Simulation summary

Formula; Space group; Case; Theory; Maximum change in position of a host atom [Å]
ordered Sn₀.₅Si₀.₁₂₅Ge₀.₃₇₅; P3m1, no. 156; neutral Li interstitial defect (Liᵢ), 32 atoms/cell; PBEsol; 0.111